First-principles data

DFT-PBE gives LaLuO₃ (lanthanum lutetium oxide) in P3m1 a hole effective mass (harmonic mean over directions) of 1.186 m0. SCAN predicts that Sn₃Ge₃Si₆N₁₆ in P1 (remark: doubtful) has a hole effective mass (harmonic mean over directions) of 1.742 m0. DFT-PBEsol predicts that SnMg₂SiN₄ in I4̄ (+2% biaxial strain in the (001) plane, other dimensions held) has a hole effective mass (harmonic mean over directions) of 1.043 m0, an elastic strain energy of 9.306 meV per atom and a mean in-plane stress σ_∥ (positive = tensile) of 6.051 GPa. DFT-PBE predicts that Ge6SSe2Te3 in C2/m (at 1.5 GPa) (remark: doubtful: the gap is so narrow that the bands may be inverted) has a hole effective mass (harmonic mean over directions) of 0.033 m0. DFT-PBE predicts that SiO2 in P6222 (-1.5% biaxial strain in the (10-10) plane) (remark: doubtful) has a hole effective mass (harmonic mean over directions) of 2.459 m0. optB88-vdW gives ZrHf₂S₆ in P3̄m1 (+1.5% shear strain between [11-20] and [1-100]) a hole effective mass (harmonic mean over directions) of 0.709 m0, an elastic strain energy of 0.943 meV per atom and a shear stress component of 0.911 GPa. DFT-PBE predicts that Zn₆S₅Se in P3m1 (+1.5% biaxial strain in the (0001) plane) has a hole effective mass (harmonic mean over directions) of 0.425 m0. optB88-vdW predicts that Sn₃CdO₄ in P4mm has a hole effective mass (harmonic mean over directions) of 1.096 m0.